First-principles data

Formula	Theory	Remark	Result
cubic NiSi2(111)/hexagonal Tb(0001) interface	r2SCAN+rVV10	-	work of separation 3.47 J/m^2; minimum distance across the interface d_min 2.68 Å; interfacial contact potential 1.28 eV
hexagonal Zr5Si3(10-11)/orthorhombic SnS(100) interface	r2SCAN+rVV10	this method failed a lab check: work of separation	work of separation 2.11 J/m^2
hexagonal ZnO(0001)A/rhombohedral YOF(0001) interface	r2SCAN+rVV10	-	work of separation 1.05 J/m^2; minimum distance across the interface d_min 2.15 Å; interfacial dipole energy 0.602 eV
R3m InSe(0001) on F-43m InP(111)A, fit 2	r2SCAN+rVV10	-	work of separation 0.525 J/m^2; minimum distance across the interface d_min 2.36 Å; interfacial dipole energy 0.460 eV
cubic GaAs(110)/cubic SiC2N4(110) interface	r2SCAN+rVV10	-	work of separation 0.238 J/m^2; minimum distance across the interface d_min 2.54 Å; interfacial dipole energy 0.680 eV
cubic Pd(111)/hexagonal MoSe2(0001) interface	r2SCAN+rVV10	this method failed a lab check: work of separation	work of separation 1.41 J/m^2
cubic HfB12(100)/rhombohedral LaCuO3(11-20) interface	r2SCAN+rVV10	-	work of separation 3.89 J/m^2; minimum distance across the interface d_min 1.40 Å; interfacial contact potential -1.82 eV
V(110) on Sr-ended SrHfO3(010) (orthorhombic perovskite structure)	r2SCAN+rVV10	this method failed a lab check: a work of adhesion's change between two substrates	work of separation 1.50 J/m^2; metal–substrate work of adhesion Wa (not exceeding 2σ_metal) 1.50 J/m^2; wetting angle θ 119 degrees
Pd(111) on La2SiO5(−101) (X1 oxyorthosilicate structure)	r2SCAN+rVV10	this method failed a lab check: a work of adhesion's change between two substrates	work of separation 1.17 J/m^2; metal–substrate work of adhesion Wa (not exceeding 2σ_metal) 1.17 J/m^2; wetting angle θ 112 degrees
Cmcm ScGe2(010) on P63mc MgTe(11-20)	r2SCAN+rVV10	this method failed a lab check: work of separation	work of separation 0.878 J/m^2
R-3m PtTe(0001) on Fm-3m RbH(110)	r2SCAN+rVV10	this method failed a lab check: work of separation	work of separation 0.290 J/m^2
cubic Rh(110)/cubic Dy2O3(110) interface	r2SCAN+rVV10	this method failed a lab check: work of separation	work of separation 2.24 J/m^2
P-4m2 InGaAs2(100) [zincblende (110)] on C2/m SrBi2O4(100), fit 2	r2SCAN+rVV10	-	work of separation 0.355 J/m^2; minimum distance across the interface d_min 2.24 Å; interfacial dipole energy 1.71 eV
hexagonal MoC(10-10)/rhombohedral MgPSe3(0001) interface, fit 2	r2SCAN+rVV10	this method failed a lab check: work of separation	work of separation 0.453 J/m^2
orthorhombic Rh2O3(010)/trigonal Te(10-10) interface	r2SCAN+rVV10	-	work of separation 1.42 J/m^2; minimum distance across the interface d_min 2.49 Å; interfacial dipole energy 1.26 eV
cubic CdS(110)/orthorhombic LaScO3(001) interface	r2SCAN+rVV10	-	work of separation 1.22 J/m^2; minimum distance across the interface d_min 2.28 Å; interfacial dipole energy 0.883 eV